4H-carborundum, boron–magnesium complex (B_C–Mg_Si), 4H polytype, charge -2, spin 1/2, on the quasi-cubic site of C and the quasi-cubic site of Si, about C3v symmetry, nucleus: C with 3 Si at 1.81 to 1.82 Å and 1 Mg at 2.07 Å, 3.43 Å from the atom with the most spin, mean of 3 alike by DD-PBE0 on HSE06 geometries -> isotropic ¹³C hyperfine coupling constant 11.2 MHz, b(¹³C) (where A∥ = a + 2b) 2.62 MHz, net unpaired spin inside the atomic Voronoi polyhedron 0.025 electrons
C (Fd-3m), Re on C's site, charge +1, spin 1, about Td symmetry, nucleus: C with 4 C at 1.54 to 1.56 Å, 2.97 Å from the atom with the most spin, mean of 12 alike by PBEsol on HSE06 geometries -> isotropic ¹³C hyperfine coupling constant -0.49 MHz, b(¹³C) (where A∥ = a + 2b) 0.64 MHz, net unpaired spin inside the atomic Voronoi polyhedron 0.002 electrons